| Crystal | Method | d(C_ads–Mo_surf), shortest [Å] | Longest C–H bond in the adsorbed species [Å] | d_max(C-C) within the adsorbate [Å] |
|---|---|---|---|---|
| CHCHCCHCH adsorbed on Mo(110) | rev-vdW-DF2 | 2.15 | 1.13 | 1.45 |